hafnium titanium nitride (HfTi3N2) (Amm2), Sn atom occupying a Ti lattice site (site 2 of 2), doped with 8.33% tin by r2SCAN → density of states within about 0.4 eV of the Fermi level 0.482 states/eV per atom
vanadium rhenium sulfide (VReS4) (P-6m2) by PBE+D3(BJ) → density of states within about 0.4 eV of the Fermi level 0.734 states/eV per atom
titanium molybdenum nitride (TiMoN2) (P-3m1) by PBEsol → density of states within about 0.4 eV of the Fermi level 0.340 states/eV per atom
Ir-Al compound Ir3Al4 (C2/m) by PBE → density of states within about 0.4 eV of the Fermi level 0.482 states/eV per atom
fluorite-type PtGa2 (Fm-3m), Pb atom occupying a Pt lattice site, 1 out of 8 by r2SCAN → density of states within about 0.4 eV of the Fermi level 0.351 states/eV per atom
B1 lanthanum monoarsenide, neutral La vacancy, simulation box of 54 atoms by PBEsol (remark: doubtful) → density of states within about 0.4 eV of the Fermi level 0.317 states/eV per atom
iron nickel oxide (Fe3NiO4) (Pmmm), biaxial ε∥ = +1% in (001) ∥ {110}_cubic by PBEsol (remark: doubtful) → density of states within about 0.4 eV of the Fermi level 0.859 states/eV per atom, spin polarisation near the Fermi level -72.99 %
Ca-Cu compound CaCu5 (P6/mmm) by revPBE → density of states within about 0.4 eV of the Fermi level 0.396 states/eV per atom
NbWSe2Te2 (P-6m2), neutral Se vacancy, simulation box of 24 atoms by vdW-DF-cx (remark: doubtful: the average over energy may be far from the value at the Fermi level itself, and can even change the other way) → density of states within about 0.4 eV of the Fermi level 0.642 states/eV per atom
Fe-Co-Pt-Ni compound FeCoPtNi (Pmmm), -1% biaxial strain in the (001) plane, {001} in the parent tetragonal cell by PBE → density of states within about 0.4 eV of the Fermi level 0.818 states/eV per atom, spin polarisation near the Fermi level -43.43 %, largest spin moment on one atom 2.902 μB
lanthanum ruthenium aluminum boride (LaRu2Al2B) (P4/mmm), Pt atom occupying a Ru lattice site, 1 out of 8 by rev-vdW-DF2 → density of states within about 0.4 eV of the Fermi level 0.399 states/eV per atom
tantalum niobium carbide (TaNb3C3) (R3m), vanadium atom occupying a Ta lattice site, 1 out of 4 by PBE → density of states within about 0.4 eV of the Fermi level 0.411 states/eV per atom
RuPtRh2Ni2 (C2/m) by PBEsol → density of states within about 0.4 eV of the Fermi level 1.576 states/eV per atom, energy of mixing from RuRh3Ni2 and RuPt3Ni2 in the C2/m structure -6.881 meV/atom
Nb2AsP (Imm2), +2% biaxial strain in the (001) plane, {001} in the parent tetragonal cell by PBE → density of states within about 0.4 eV of the Fermi level 0.293 states/eV per atom
hexagonal rhenium diboride, neutral B vacancy, simulation box of 54 atoms by PBEsol → density of states within about 0.4 eV of the Fermi level 0.269 states/eV per atom
LiSc2Ga2 (P4/mbm), Y substituting for Sc, 1 in 12 by rev-vdW-DF2 → density of states within about 0.4 eV of the Fermi level 0.757 states/eV per atom
iron cobalt nickel boride (FeCo2NiB2) (Cm) by PBEsol → density of states within about 0.4 eV of the Fermi level 1.020 states/eV per atom, spin polarisation near the Fermi level -42.04 %, largest spin moment on one atom 1.811 μB
B2 ruthenium monosilicide, Pd atom occupying a Ru lattice site, doped with 3.12% palladium by PBEsol → density of states within about 0.4 eV of the Fermi level 0.198 states/eV per atom
HfC (hafnium(IV) carbide) (I4/mmm), P atom occupying a C lattice site, +1% equibiaxial strain parallel to (001), P doping level 6.25% by PBEsol → density of states within about 0.4 eV of the Fermi level 0.155 states/eV per atom
312 MAX phase Ti3C2Ge by LDA → density of states within about 0.4 eV of the Fermi level 0.302 states/eV per atom
iridium platinum palladium silicide (IrPt2PdSi4) (Pm) by LDA → density of states within about 0.4 eV of the Fermi level 0.225 states/eV per atom
titanium cobalt nickel silicide (TiCoNiSi6) (P3m1) by PBEsol → density of states within about 0.4 eV of the Fermi level 0.281 states/eV per atom
scandium silver titanium nitride (Sc2AgTiN4) (P-6m2) by r2SCAN → density of states within about 0.4 eV of the Fermi level 0.174 states/eV per atom
WSiC2 (P63mc), neutral Si-on-C antisite (next to 1 Si and 3 W), simulation box of 32 atoms by PBE → density of states within about 0.4 eV of the Fermi level 0.395 states/eV per atom
CsCl-type LaZn by PBEsol → density of states within about 0.4 eV of the Fermi level 0.916 states/eV per atom
NiAsP (Pca21) by r2SCAN → density of states within about 0.4 eV of the Fermi level 0.177 states/eV per atom
Zr3CN2 (P-3m1) by LDA → density of states within about 0.4 eV of the Fermi level 0.284 states/eV per atom
CdGePAs (R3m) by PBEsol → density of states within about 0.4 eV of the Fermi level 0.363 states/eV per atom
ThWB4 (Cmmm) by revTPSS → density of states within about 0.4 eV of the Fermi level 0.304 states/eV per atom
NbWS3Se (P3m1) by PBE+D3(BJ) (remark: doubtful) → density of states within about 0.4 eV of the Fermi level 0.392 states/eV per atom
Ni-Al compound NiAl7 (P-1) by PBE → density of states within about 0.4 eV of the Fermi level 0.406 states/eV per atom
Zr6P2O (C2/m), neutral Zr vacancy (15-fold site), simulation box of 27 atoms by LDA → density of states within about 0.4 eV of the Fermi level 0.644 states/eV per atom